Calculations on a sheet of InGaS2 (two layers, parallel, S over a hollow) with HSE06@PBE (remark: doubtful) yield an ionization energy of 6.2 eV.
Calculations on SnCsClIBr (space group P4/mmm, No. 123) (1/1 superlattice) with DFT-r2SCAN yield an electron effective mass of 0.10 mₑ.